DFT results

compound, symmetry, case, theory, remark, result
reaction C2* → 2 C* on Ru/Si-terminated CsCl-type RuSi(110) precovered with 12.3 Si per nm², -, in-plane cell area 0.97 nm², harmonic transition-state theory on RPBE//rev-vdW-DF2, the surface itself rearranges; the saddle has no imaginary mode on a rigid slab, log10 k_fwd (s⁻¹) at 200 °C -4.1; log10 k_fwd (s⁻¹) at 300 °C -1.1; log10 k_fwd (s⁻¹) at 400 °C 1.0
H-terminated diamond(100)-(2×1) with one H per dimer atom, -, "etch step Cl2(g) → 2 Cl (near the surface, with no covalent bond to it), with none of the surface's bonds parted (the first reaction of Cl2 near the C-C dimer bond of (*C)2(*CH)CH), surface area of 1.01 nm² per cell", rev-vdW-DF2//r2SCAN+rVV10, not checked against measurements; its electronic state is in doubt, ΔE_rxn (separated reactants → product) 1.07 eV
wurtzite ZnO, P63mc, "Pt on Zn's site, net spin 0 μB at charge 0 and 1 μB at charge -1, in a metastable form at charge 0", DD-r2SCAN, -, configuration coordinate displacement ΔQ for the 0/-1 transition 3.29 amu^½ Å; maximum ionic displacement between the 0 and -1 charge states 0.24 angstrom
Al2O3 on (001) silicon, -, Si atom (bonded to 4 Si at 2.35 to 2.37 Å; 5.6 Å from the defect's centre; 8.6 Å into the Si from the other interface) at interstitial H (charge -1; 7.4 Å into the Si from the interface) in a stack, HSE06, one small model of the interface, net charge on Si from ground-state IAO population analysis 0.00 e
Fe_2/MgO(100) (clean surface), -, unreacted with the surface, rev-vdW-DF2, "the same calculation in r2SCAN+rVV10 missed its lab check; the heaped form may be barely stable, or a saddle", energy of the heaped or upright form relative to the flat-lying form 0.44 eV
"initially bare Ru(10-10), after adsorbing 1.1 S per nm²", -, "reaction S(g) → S(surface), 0.92 nm² cell", RPBE//r2SCAN+rVV10, r2SCAN+rVV10 missed its lab check; r2SCAN+rVV10's magnetism here may be an artefact, mean ΔE_rxn from zero up to this coverage -5.36 eV
gas-phase dissociative ionization e⁻ + Co(CO)(NO)(py) → Co(NO)(py) + CO⁺ + 2 e⁻, -, py: pyridine, r2SCAN-D4//ωB97X-D3(BJ), not checked against measurements; the double hybrid and the other functionals disagree, thermochemical reaction threshold ΔE(0 K) 14.77 eV
SiH4 on Si-terminated tetragonal MoSi2(112) with 16.9 preadsorbed F atoms per nm², -, in-plane cell area 1.24 nm², RPBE//rev-vdW-DF2, the same calculation in rev-vdW-DF2 missed its lab check on clean surfaces; the surface itself rearranges; the layer has a lower arrangement that the search missed; may include a further rebuilding of the surface, "adsorption energy, with more negative values meaning stronger binding 0.13 eV; weakening of adsorption relative to the clean surface (positive if weaker) 0.02 eV"